Simulation summary

Formula & Symmetry & System & Method & Remark & Result \\
\hline
In$_2$GaP$_2$As & No. 71 & at 20 GPa & PBEsol & doubtful & imaginary part of the refractive index at 589 nm 2.061 \\
Cu$_4$Al & No. 198 & +3% (001) biaxial strain & PBEsol+D3(BJ) & doubtful & imaginary part of the refractive index at 589 nm 4.230 \\
Hg$_3$PbS$_2$Se$_2$ & No. 35 & - & PBEsol & doubtful: two programs disagree under PBEsol & imaginary part of the refractive index at 589 nm 1.284 \\
VPt$_8$ & No. 139 & - & r²SCAN & doubtful: two programs disagree under PBEsol & imaginary part of the refractive index at 589 nm 5.439 \\
ordered W$_{0.75}$Mo$_{0.25}$O$_3$ & No. 107 & under uniaxial strain of -2.4% in the [100] direction & r²SCAN & doubtful & imaginary part of the refractive index at 589 nm 0.451 \\
AgGaSO & No. 7 & ordered P1 structure with 50% unlike-atom pairs & PBEsol & doubtful & imaginary part of the refractive index at 589 nm 0.272 \\
GeAsS$_3$ & No. 12 & - & r²SCAN+rVV10 & doubtful & imaginary part of the refractive index at 589 nm 0.165 \\
Cr & Im-3m & +1% biaxial strain in the (001) plane, other dimensions held & r²SCAN & doubtful: two programs disagree under PBEsol & imaginary part of the refractive index at 589 nm 4.196; imaginary part of the refractive index at 193 nm 2.276 \\
Fe$_6$GaGe & No. 187 & -3% (0001) biaxial strain & r²SCAN & doubtful: two programs disagree under PBEsol & imaginary part of the refractive index at 589 nm 3.693; imaginary part of the refractive index at 193 nm 1.758 \\
Ag3CuS2 & I41/a & +1.6% biaxial strain in the (001) plane, other dimensions held & r²SCAN & doubtful & imaginary part of the refractive index at 589 nm 0.471 \\
Ti$_2$VMoS$_8$ & No. 25 & - & rev-vdW-DF2 & doubtful & imaginary part of the refractive index at 589 nm 1.282 \\
ordered Tl$_2$Cd$_{0.5}$Hg$_{0.5}$SiSe$_4$ & No. 111 & - & r²SCAN & doubtful & imaginary part of the refractive index at 589 nm 0.327 \\
Ca2OsBiO6 & R-3 & - & HSE06 & doubtful: two programs disagree under PBEsol & imaginary part of the refractive index at 589 nm 0.031 \\
As$_4$Se$_2$S$_3$ & No. 15 & under uniaxial strain of -1.2% in the [100] direction & revPBE0 & doubtful & imaginary part of the refractive index at 589 nm 0.000 \\
ordered Si$_{0.5}$Ge$_{0.375}$Sn$_{0.125}$ & No. 35 & - & r²SCAN & doubtful & imaginary part of the refractive index at 589 nm 0.744 \\
ordered PbS$_{0.25}$Se$_{0.5}$Te$_{0.25}$ & No. 22 & - & HSE06 & doubtful & imaginary part of the refractive index at 589 nm 1.386 \\
Sc$_2$C & No. 164 & at 16 GPa & r²SCAN & doubtful: two programs disagree under PBEsol & imaginary part of the refractive index at 589 nm 1.817 \\
VNiGe & P-6m2 & - & r²SCAN & doubtful: two programs disagree under PBEsol & imaginary part of the refractive index at 589 nm 2.512 \\
Ti2WMoS8 & Pmm2 & - & r²SCAN+rVV10 & doubtful & imaginary part of the refractive index at 589 nm 0.681 \\
MoS$_2$ & No. 187 & - & B3PW91 & doubtful & imaginary part of the refractive index at 589 nm 0.000 \\
In4Ga3AlP8 & P-4m2 & - & HSE06 & doubtful & imaginary part of the refractive index at 589 nm 0.001; refractive index at 193 nm 1.832 \\
TiCoSi & Pnma & +2% uniaxial strain along [100] & r²SCAN & doubtful: two programs disagree under PBEsol & imaginary part of the refractive index at 589 nm 3.313 \\
ordered AgCNTe$_{0.75}$S$_{0.25}$ & No. 6 & - & evGW0@r²SCAN & doubtful & imaginary part of the refractive index at 589 nm 0.000 \\
Pb$_3$CdSe$_4$ & No. 139 & - & LDA & doubtful & imaginary part of the refractive index at 589 nm 3.204 \\